First-principles data

We ran r2SCAN meta-GGA on a Bi substitutional on Sn (Bi_Sn) in SnTi3O7 (P21/m, no. 11) (1 in 4) and found that its ΔE_sub is 0.8 eV.
When a S substitutional on N (S_N) in antiperovskite Sr3NBi (1 in 7) is calculated with r2SCAN meta-GGA, the ΔE_sub is -1.9 eV.
When a Cu substitutional on In (Cu_In) (4-fold site) in Pt3In7 (Im-3m, no. 229) (1 in 28) is calculated with MACE-MPA-0 (machine-learned potential), the ΔE_sub is 1.0 eV.
When a Br substitutional on Se (Br_Se) (site 1 of 6) in a sheet of ordered W0.2Mo0.8S0.8Se1.2 (1 in 12) is calculated with DFT-LDA (remark: doubtful: it includes the strain energy of another functional's geometry), the ΔE_sub is 0.8 eV.
We ran DFT (PBEsol) on a Pd substitutional on Rh (Pd_Rh) in RhIn2 (P4/mmm, no. 123) (1 in 8) and found that its ΔE_sub is 0.0 eV.
When a Pb substitutional on In (Pb_In) in TaNbIn (I4mm, no. 107) (1 in 9) is calculated with r2SCAN meta-GGA, the ΔE_sub is 0.4 eV.
When Pt substituting for Co in ThCr2Si2-type LaCo2Si2 (I4/mmm) (1 in 10) is calculated with r2SCAN meta-GGA, the ΔE_sub is -1.0 eV.
We ran OFR2 on a Ta substitutional on Zr (Ta_Zr) (site 1 of 2) in ordered ZrPtSe3.5Te0.5 (P3m1, no. 156) (1 in 6) (remark: doubtful: it includes the strain energy of another functional's geometry) and found that its ΔE_sub is 2.2 eV.